DFT results

With r2SCAN+D3(BJ), we obtain for GaBr2I in No. 12 (at p = 1 GPa) a cell volume per atom of 34.4 Å³/atom.
With PBEsol, we obtain for PdPbF6 (palladium lead fluoride) in No. 148 (remark: doubtful: two programs disagree under PBEsol) a cell volume per atom of 16.2 Å³/atom.
With r2SCAN, we obtain for Ga3AlN3As in Pm (+2.4% biaxial strain in the (001) plane) a cell volume per atom of 13.9 Å³/atom.
Calculations on Ag4LaY in F-43m with HSEsol yield a cell volume per atom of 21.9 Å³/atom.
Calculations on BaPtSnSi2 (barium platinum tin silicide) in No. 107 with PBEsol yield a cell volume per atom of 21.6 Å³/atom.
With PET-OMat-S (machine-learned potential), we obtain for Ag2CdGeSe3Te in No. 8 (biaxially strained by +1.6% in the (010) plane) a cell volume per atom of 29.2 Å³/atom.
Calculations on the Ti-Nb-Al compound Ti3NbAl4 in No. 5 with PBEsol yield a cell volume per atom of 16.1 Å³/atom.
With r2SCAN, we obtain for SrPdCuGe2 (strontium palladium copper germanide) in No. 119 (at p = 4 GPa) a cell volume per atom of 18.4 Å³/atom.